{"formula": "BaThTe4", "sg": "C2/m", "case": "(110) surface, 5.7 Å film", "xc": "r²SCAN", "mean nearest-neighbour distance [Å]": 3.003, "film thickness (nucleus to nucleus) [Å]": 6.483, "shortest interatomic distance d_min [Å]": 2.769}
{"formula": "A15 Nb3Ge", "case": "Zr on the Nb site, 1 in 24", "xc": "PBE", "remark": "doubtful: the average over energy may be far from the value at the Fermi level itself, and can even change the other way", "average DOS within approximately ±0.4 eV of the Fermi level [states/eV per atom]": 1.065}
{"formula": "MgAlB4", "sg": "Immm", "xc": "PET-OMat-S (machine-learned potential)", "formation energy per atom [eV per atom]": -0.10}
{"formula": "(110)-oriented ordered Hf0.5Ti0.5Si2 surface", "sg": "F222", "case": "4.2 Å film", "xc": "PBEsol", "average DOS within approximately ±0.2 eV of the Fermi level [states/eV per atom]": 0.470}
{"formula": "ordered Mg0.75Zn0.25O", "sg": "R-3m", "case": "neutral H at an interstitial site, 32-atom cell", "xc": "PBEsol", "maximum host-atom displacement [Å]": 0.382}
{"formula": "Si5C3Ge2", "sg": "C2", "case": "neutral missing C atom (site 1 of 2), 30-atom cell", "xc": "PBE", "calculated E_gap (HOMO-LUMO) [eV]": 0.000}
{"formula": "TaNb3", "sg": "Fm-3m", "case": "(110) surface, 4.6 Å film", "xc": "PBEsol", "vacuum work function [eV]": 4.55}
{"formula": "MgSiN2", "case": "(110) film, about 10 Å thick (on the ordered crystal's own axes), with Ge for the outermost Mg", "xc": "HSE06@PBE", "IP [eV]": 6.04}